Computed values

Task: estimate the r²SCAN result for a Ga atom (bonded to 4 O; 1.98 Å from the defect) at an O vacancy holding one H (charge +1; as H on metal; the missing O was bonded to 1 In, 2 Ga and 1 Zn; nearest metals Ga at 2.0 Å, Ga at 2.0 Å, Zn at 2.1 Å, In at 2.4 Å and Zn at 3.7 Å) in amorphous InGaZnO4 of low density (5.24 g/cm³) (remark: not checked against measurements; a learned potential made the glass; the structure isn't a minimum in HSE06; without the cell's charged background, about 0.2 eV higher per unit of positive charge; with the core hole its sign may differ).
Answer: initial-state Ga 1s binding-energy shift (relative to its element's mean in the defect-free film) 0.13 eV and initial-state Ga 1s binding-energy shift (relative to the same atom without the defect) 0.04 eV